DFT results

zincblende AgBr was studied in r²SCAN, where its hole effective mass (harmonic mean over directions) equals 0.641 m₀. As measured, AgBr (Fm-3m) has a hole mass of 1.11 m_e (weighted average).
AlMo4Mg in No. 12 (biaxially strained by -1.2% in the (001) plane) was studied in r²SCAN, where its length of lattice vector a equals 9.570 Å, its cell parameter along the b axis equals 3.217 Å, its c-axis lattice parameter equals 6.584 Å, its calculated density equals 7.552 g/cm^3, its mean nearest-neighbor separation equals 2.667 Å and its min. Mg–1NN distance equals 2.829 Å.
Within PBEsol, Fe2Si3 in No. 116 (biaxially strained by +1.5% in the (001) plane) is found to have a length of lattice vector a of 5.354 Å, a c-axis lattice parameter of 8.288 Å, a calculated density of 5.478 g/cm^3, a mean nearest-neighbor separation of 2.214 Å, a min. Si–1NN distance of 2.198 Å and a maximum distance from Si to its first-shell neighbors of 2.459 Å.
BiNaO2 in No. 15 was studied in HSE06@PBE, where its theoretical energy gap equals 2.01 eV.
Within PET-OMat-S (machine-learned potential), ScIn2GaO6 in P-6m2 (at 4 GPa) is found to have a V/N of 12.3 Å^3/atom.
Within PBEsol, hexagonal close-packed Zn (under uniaxial strain of -1% in the [0001] direction) (remark: without LO-TO splitting) is found to have a highest-frequency Γ mode without LO–TO splitting of 159 1/cm. In experiments on unstrained Zn (hcp, P63/mmc), the highest zone-centre phonon is 4.57 THz (80 K, Γ3+ mode).
TiZrBr3Cl3 in No. 157 was studied in PBE, where its magnetic moment per atom equals 0.04 Bohr magnetons per atom.
Within PBEsol, NbAlSr2O6 in No. 123 is found to have a compression modulus of 177 GPa.